First-principles data

r2SCAN ΔSCF on r2SCAN+rVV10 geometries run on hydroxylated wz-ZnO(0001) (5.6 μ-OH nm⁻²), surface Zn atom (bonded to 5 O, and to Cl of the adsorbate; 0.9 Å below the adsorbate-free surface's top heavy atom) beside intact adsorbed AlCl3, 0.92 nm⁻² coverage (remark: its lab check passed, but had no case like this; the slab has an unscreened polarization field; partly dissociated, with a bond stretched by over 18%; the slab's own field lowers the top's lines by roughly 0.2 eV against the substrate's; its calibration, in a metal, may not carry over; at best metastable, as a reacted form is lower; a bond of the surface opens) finished: core-level Zn 2p3/2 binding energy (from the vacuum level of the adsorbate-free surface, calibrated to one measured line) = 1024.15 eV